First-principles data

* a-InGaO (In:Ga = 1:5), Ga atom (bonded to 4 O; 3.61 Å from the defect) at an O vacancy holding one H (charge +1; as H on metal; the missing O was bonded to 1 In and 2 Ga; nearest metals Ga at 2.0 Å, In at 2.1 Å, Ga at 3.0 Å, Ga at 3.1 Å and Ga at 3.6 Å): HSE06 on r2SCAN geometries (remark: such values missed their lab check; a learned potential made the glass) gallium-71 quadrupolar coupling C_Q 23.3 MHz
* hydroxylated (0001) surface of hexagonal La<sub>2</sub>O<sub>3</sub> with 10.0 OH groups per nm², reaction O-H* + O-AlEt2* → (O)2AlEt* + C2H6 (later ligand exchange; following O-H* + AlEt3 → O-AlEt2* + C2H6; the grafted Al is bonded to one O and one OH of the surface), lateral cell area of 1.20 nm²: HSE06-D3(BJ)//r2SCAN+rVV10 (remark: r2SCAN+rVV10 missed its lab check on barriers; may be largely strain; other bonds change too) activation barrier 1.10 eV, energy barrier of the reverse surface reaction, from adsorbed products 1.93 eV
* near-interfacial V_O in an amorphous Y<sub>2</sub>O<sub>3</sub>/SiO<sub>2</sub> bilayer, both layers amorphous, 4.3 Å from interface 1 in a-Y<sub>2</sub>O<sub>3</sub>, coordinated by 3 Y: HISS (remark: one site in one model; shallow levels aren't counted; a lower structure may be missing) most stable defect charge state with the Fermi energy at the amorphous Y<sub>2</sub>O<sub>3</sub> valence-band edge 2 e, thermodynamically stable charge state for E<sub>F</sub> at the a-Y<sub>2</sub>O<sub>3</sub> CBM 0.00 e
* partially Br-exchanged GaN(10-10) (1.0 OH per nm² replaced by Br), originally with one OH on each top Ga and one H on each top N, A = 0.99 nm² per surface cell: r2SCAN+rVV10 E<sub>v</sub> of the slab's upper half relative to E<sub>vac</sub> -6.79 eV, vacuum-referenced CBM projected on the upper half of the slab -3.86 eV
* O diffusion along the coincidence-site-lattice interface between Ir(111) and N-terminated WC-structured TaN(0001), domain-matched at 16:13 surface unit cells, 13.9° twist, TaN carrying strains of 2.7% and 2.7%: r²SCAN (remark: this method missed its lab check; an idealized interface; metastable, as the host can rebuild around the defect; some host atoms leave their sites in the lowest form) energy of O in the interstitial position above its ground-state configuration there 0.00 eV
* WC (tungsten monocarbide) (P-6m2, no. 187), isostructural with WC, stretched biaxially to equal strains in the (0001) plane, thickness free to change: RPBE mean in-plane Cauchy stress at a biaxial strain of 0.8% 6.49 GPa, mean in-plane Cauchy stress at a biaxial strain of 2% 15.4 GPa, mean in-plane Cauchy stress at a biaxial strain of 4% 28.2 GPa, mean in-plane Cauchy stress at a biaxial strain of 6% 38.6 GPa, mean in-plane Cauchy stress at a biaxial strain of 8% 46.9 GPa, mean in-plane Cauchy stress at a biaxial strain of 10% 53.5 GPa
* Ta (elemental tantalum) (Im-3m, no. 229), random substitution of tantalum by silver, 6.0 defects per 100 lattice sites: r2SCAN on PBEsol geometries rough proportion of the projected density of states (PDOS) at the Fermi energy due to tantalum 98 %, rough proportion of the projected density of states (PDOS) at the Fermi energy due to silver 2 %
* dissociation of adsorbed CH<sub>3</sub>CH<sub>2</sub>OH into adsorbed CH<sub>2</sub>CH<sub>2</sub>OH and H on CH<sub>2</sub>CHCH<sub>2</sub>-precovered Ru(0001) (2.9 CH<sub>2</sub>CHCH<sub>2</sub> per nm²), lateral cell area: 1.02 nm²: harmonic transition-state theory on rev-vdW-DF2 (remark: this method missed its lab check on clean surfaces' barriers) log10 of the forward rate constant in s⁻¹ at 200 °C 4.0, log10 of the forward rate constant in s⁻¹ at 300 °C 5.3, log10 of the forward rate constant in s⁻¹ at 400 °C 6.3, log10 of the reverse reaction rate per site in s⁻¹ at unit coverages and 300 °C 4.1
* amorphous silicon oxycarbide with 9% C and no H (modelled as Si42C10O64), reaction Si-O + CH3OH → Si-OCH3 + H-O of one molecule with one Si-O bond, mean over 3 typical bonds: r2SCAN+rVV10 (remark: barely checked against measurements; the glass is a bond-switching model; probably about 0.2 eV too low, to judge by coupled cluster on molecules; at some sites it includes the molecule's move from another atom, where it may react more easily) E<sub>TS</sub> − E(lowest state of the molecule beside the bond) 2.27 eV
* hydroxylated monoclinic HfO2(-111), with 2.3 terminal OH and 2.3 bridging OH per nm², N atom (in C12H29N3Ta; bonded to 2 C and Ta, and to Hf of the surface) of the adsorbed product of the step O-H* + Ta(NtBu)(NEt2)3 → O-Ta(NtBu)(NEt2)2* + HNEt2, coverage 0.76 per nm²: HSE06 ΔSCF on r2SCAN+rVV10 geometries (remark: its lab check passed, but had no case like this; the product may have lower forms) BE(N 1s) relative to E<sub>vac</sub> of the surface prior to adsorption (single-line experimental calibration) 403.07 eV
* the reaction HCOOH* → COOH* + H* on Mo(321) precovered with 1.2 PhEt per nm², 1.67 nm² cell, PhEt: ethylbenzene: harmonic transition-state theory on rev-vdW-DF2 (remark: this method missed its lab check on clean surfaces' barriers; any barrier to entering the layer is left out) log10(reaction probability per collision from the gas) at 300 °C, site blocking by the layer ignored 0.0
* Zn at the Σ3 (112)[1-10] symmetric tilt grain boundary (coherent twin) in bcc W, substitutional (W replaced), solute loading 2.71 atoms per nm²: r2SCAN + Landauer transport (remark: this method missed its lab check on pure metals' clean boundaries; the functionals differ widely on the added resistance; may not be converged) solute-induced increase in specific grain boundary resistance 0.409 fΩ m², resistance–area product (RA) 1.40 fΩ m², R̄ 54.0 %, conductance per area from the Landauer formula 0.3847 ×10¹⁵ S/m²
* amorphous phase of Si<sub>2</sub>N<sub>2</sub>O, reaction Si-N + H2S → Si-SH + H-N of one molecule with one Si-N bond, one typical 1.75 Å Si–N bond, bonded neighbours: 1 O and 3 N for the target Si, 3 Si for the outgoing N, whose back-bonds lie at 87° and 134° to the bond: r2SCAN on r2SCAN+rVV10 geometries (remark: the same calculation in r2SCAN+rVV10 missed its lab check on reaction energies; a learned potential made the glass; the attacked bond doesn't fully break) ΔE<sub>rxn</sub> (vs. free molecule + empty glass, negative = favourable) 3.10 eV
* α-cristobalite SiO<sub>2</sub>(101) with 4.9 Q³ silanols/nm², N atom (in C2H6GaN; bonded to 2 C and Ga; accepting an H bond from O) of the adsorbed product of the step O-Ga(NMe2)2* + H → O-Ga(NMe2)* + HNMe2 (earlier: Ga(NMe2)3 monomer binds at O-H and loses NMe2 as HNMe2), surface coverage 0.61 nm⁻²: PBEsol ΔSCF on r2SCAN+rVV10 geometries (remark: not checked against measurements; the product may have lower forms) core-level N 1s binding-energy shift (relative to N bonded to 2 C and Ga in gaseous Ga(NMe2)3) 0.50 eV
* monoclinic gallium sesquioxide, N-vacancy pair (N<sub>O</sub>–V<sub>Ga</sub>), mean bond lengths 1.84 Å to the 4 O neighbours of the Ga site and 1.87 Å to the 3 Ga neighbours of the O site, net magnetization 0 μB at charge -2 and 1 μB at charge -3: HISS (remark: one charge is never the lowest (negative U); a lower electronic state was found; the pair isn't bound at some charges; one vibration describes it poorly; from an extrapolated curve; such values missed their lab check) S (q = -3, from the q = -2 geometry) 140
* RuAl (CsCl prototype), Σ3 (111)[1-10] symmetric tilt grain boundary, Mg on Ru site, Ru substitutional site, 1.2 Å off the boundary plane, 1 solute/0.62 nm²: r²SCAN (remark: not checked against measurements) energy of the segregated solute minus that of the solute on a substitutional site in bulk RuAl 0.14 eV
* free sheet of graphene, one impact of a neutral 5 eV F atom, incident along the normal, aimed at a point 0.1 Å from the highest C atom, on a line that passes 0.10 Å from C at the top and 1.36 Å from C at the top, slab at 0 K, depths below the host's highest atom, negative above it: r2SCAN molecular dynamics (remark: the total energy wasn't well conserved; one trajectory, not a mean) projectile kinetic energy at 1.1 fs 6.30 eV, projectile kinetic energy at 8.9 fs 6.54 eV, projectile kinetic energy at 16.7 fs 6.22 eV, projectile kinetic energy at 24.7 fs 0.55 eV, projectile kinetic energy at 32.6 fs 0.66 eV, projectile kinetic energy at 53 fs 1.08 eV
* heavily doped GaSb (F-43m) with 3.12% substitution of Ga by Hg ([Hg] = 5.5×10²⁰ cm⁻³), neutral dopant superlattice, r2SCAN+rVV10 cell parameters of the undoped host: r²SCAN (remark: the same calculation in HSE06 missed its lab check) spin-orbit-induced change in the Drude effective mass of the dopant-free host with the same number of holes in rigid bands 27 %
* gas-phase abstraction Sc(acac)3 + OH → Sc(CH3C(O)CHC(CH2)O)(acac)2 + H2O, acac: acetylacetonate: PW6B95-D3(BJ)//ωB97X-D3(BJ) (remark: the same calculation in ωB97M-V missed its lab check on transition metals' reaction enthalpies) ΔH<sub>rxn</sub> at 298 K -100.5 kJ/mol
* aqueous complexation reaction [Hf(C<sub>3</sub>H<sub>2</sub>O<sub>4</sub>)(OH)<sub>4</sub>]²⁻ + C<sub>3</sub>H<sub>4</sub>O<sub>4</sub> = [Hf(C<sub>3</sub>H<sub>2</sub>O<sub>4</sub>)<sub>2</sub>(OH)<sub>2</sub>]²⁻ + 2 H<sub>2</sub>O, ligand, in any protonation state: malonate: ωB97M-V/SMD//B3LYP-D4 with no outer waters (remark: not checked against measurements, and ωB97M-V/SMD's mean absolute error on binding constants is 9.3 log units) decimal logarithm of the equilibrium constant K at 25 °C 15.0, Δ<sub>r</sub>G⦵(25 °C) -85.9 kJ/mol
* zinc-blende CdTe (F-43m), I on Te's site next to a vacancy of Cd, charge -1, atom: I with 3 Cd at 2.98 Å, part of the defect: HSE06 ΔSCF on r2SCAN geometries (remark: such values missed their lab check, which had only other elements) I 3d core-level shift with respect to I_Te in the +1 charge state -0.76 eV
* a-InZnO (In:Zn = 1:1), In atom (bonded to 6 O; 2.49 Å from the defect) at interstitial H (charge -1; as a hydroxyl; nearest metals In at 2.5 Å, In at 2.7 Å, In at 2.8 Å, In at 2.8 Å and In at 3.1 Å): r²SCAN (remark: not checked against measurements; a learned potential made the glass; it may ionize in a larger cell; metals trap two of the electrons, and in HSE06 such forms are almost never as stable as charge +1; without the cell's charged background, about 0.2 eV higher per unit of positive charge; with the core hole its sign may differ) In 1s binding energy shift in the initial-state approximation, relative to the In mean in the pristine film -0.16 eV, initial-state In 1s core-level shift (CLS) from the same atom's binding energy in the pristine structure -0.27 eV
* amorphous phase of In-Ga-Zn-O with 2:1:3 cation stoichiometry, O atom (neighbours In at 2.11 Å (which has 5 O), In at 2.17 Å (6 O), In at 2.17 Å (6 O), In at 2.22 Å (6 O)), melt-quench model no. 7, without defects, 1 eV smearing, energy calibration from the experimental ZnO peak position: LAK with a full core hole on r2SCAN geometries (remark: such values missed their lab check; a learned potential made the glass) onset energy of the oxygen K-edge NEXAFS spectrum at the 0.25 Mb level 531.68 eV, O K-edge XAS centroid (528–548 eV) 538.37 eV, X-ray absorption peak energy E<sub>p</sub> (O K edge, 1st of 3 peaks) 533.4 eV, O K-edge absorption peak energy (2nd of 3 peaks) 536.2 eV, position of the 3rd of 3 oxygen K-edge X-ray absorption peaks 539.1 eV
* an extra P atom in amorphous Ti47N33O20, relaxed from the largest voids, mean over sites: r²SCAN (remark: a learned potential made the glass) P Bader charge in the transition state for the lowest-barrier migration hop -0.59 e, V<sub>Bader</sub>(P) at the lowest-barrier saddle point 19.6 Å^3, local moment on the P atom at the top of the lowest migration barrier 0 μB, nearest-neighbor distance of P at the saddle point of the lowest-barrier hop 2.02 Å
* hexagonal boron nitride, C-Si pair (C<sub>B</sub>–Si<sub>B</sub>), at the measured lattice, charge 0, atom: N with 1 C at 1.33 Å, 1 B at 1.47 Å and 1 Si at 1.82 Å, 1.3 Å from the defect: HSE06 ΔSCF on r2SCAN geometries (remark: such values missed their lab check) N 1s core-level shift (CLS) referenced to the ideal bulk crystal 0.65 eV
* a-InZnO (In:Zn = 5:1), O atom (neighbours In at 2.10 Å (which has 5 O), In at 2.14 Å (5 O), In at 2.20 Å (5 O), In at 2.55 Å (7 O)), melt-quench model no. 3, without defects, 1 eV smearing, energy calibration from the experimental ZnO peak position: r2SCAN with half a core hole (remark: not checked against measurements; a learned potential made the glass) cross section at the 1st of 2 maxima in the O K-edge NEXAFS spectrum 1.20 Mb, oxygen K-edge photoabsorption cross section at peak 2 of 2 1.09 Mb
* a-GaZnO (Ga:Zn = 2:1), O atom (bonded to 2 Ga and 1 Zn; 3.15 Å from the defect) at an O vacancy (charge 0; the missing O was bonded to 3 Ga; nearest metals Ga at 1.4 Å, Ga at 1.5 Å, Ga at 2.8 Å, Ga at 3.4 Å and Ga at 3.6 Å): LAK on r2SCAN geometries (remark: such values missed their lab check; a learned potential made the glass; includes a lasting rearrangement of the glass) ¹⁷O C_Q 5.75 MHz
* protonolysis reaction SiBr<sub>4</sub>(g) + H<sub>2</sub>O<sub>2</sub>(g) → SiBr<sub>3</sub>OOH(g) + HBr(g): transition-state theory with Eckart tunneling on r2SCAN-D4//ωB97X-D3(BJ) (remark: the same calculation in ωB97M-V missed its lab check on rates) log10 k<sub>HPL</sub> at 100 °C (k in cm³/molecule/s) -24.6, log10 k<sub>HPL</sub> at 200 °C (k in cm³/molecule/s) -22.4, log10 k<sub>HPL</sub> at 300 °C (k in cm³/molecule/s) -20.8, log10 k<sub>HPL</sub> at 400 °C (k in cm³/molecule/s) -19.7
* single Ir-for-Rh substitution 2.3 Å under the mixed Al–Rh termination of RhAl(110): r2SCAN+rVV10 on rescaled rev-vdW-DF2 geometries (remark: the same calculation in rev-vdW-DF2 missed its lab check on pure metals) substitutional formation energy E<sub>form</sub> (Ir supplied by solid iridium, Rh removed to solid rhodium) 0.24 eV
* heavily iodine-doped In<sub>2</sub>O<sub>3</sub> (Ia-3) with 4.17% oxygen-site substitution (1.9×10²¹ cm⁻³), periodic neutral impurities, r2SCAN lattice of the undoped host, spin-orbit coupling neglected: r²SCAN (remark: not checked against measurements) number of free electrons per dopant atom 1
* Si(100)-(2×1), with one Br on each dimer atom, one impact of a neutral 25 eV Ne atom, incident along the normal, on a line that passes 0.93 Å from Br 2.1 Å above the top and 0.70 Å from Si at the top, slab at 0 K: r2SCAN molecular dynamics (remark: not checked against measurements; one trajectory, not a mean) E<sub>kin</sub>(reflected Ne) 5.89 eV, ratio of outgoing to incoming kinetic energy for scattered neon 23.5 %, off-normal exit angle of the reflected Ne projectile 49 degrees, θ<sub>scat</sub> of reflected Ne (measured from the incident direction) 131 degrees, kinetic energy of the Br ejected from the front 0.38 eV, exit angle of the Br ejected from the front (from the normal) 26 degrees
* clean Al(110) + 6.7 F/nm², recoil ejection of AlF from the surface, AlF with 4 Al-F bonds to the surface given 8.25 eV of translational energy straight out along the normal, its Al starting 1.64 Å under the highest atom, single run in a 0.90 nm² cell at 0 K: r2SCAN molecular dynamics mag. moment on the AlF (atomic spheres, 9.04 fs) 0.00 μB, mag. moment on the AlF (atomic spheres, 21.25 fs) 0.00 μB, mag. moment on the AlF (atomic spheres, 37.35 fs) 0.37 μB, mag. moment on the AlF (atomic spheres, 63.5 fs) 0.11 μB, mag. moment on the AlF (atomic spheres, 92.76 fs) 0.00 μB